Within r2SCAN, ZrPd6Au (P4/mmm) is found to have a Zr-4d N(EF) per eV per Zr atom of 0.26, a Pd-4d N(EF) per eV per Pd atom of 0.52 and an Au-5d N(EF) per eV per Au atom of 0.16.